[HSE06] rhombohedral KIrSe₂ in No. 160: computed Eg = 1.93 eV
[AM05] tetragonal SrCu₂O₄ in No. 88: computed Eg = 0.63 eV
[PBEsol] tetragonal Zr₂PdSi₂ in No. 127: computed Eg = 0.00 eV
[HSEsol] tetragonal Y₂ScInN₄ in No. 123: computed Eg = 0.58 eV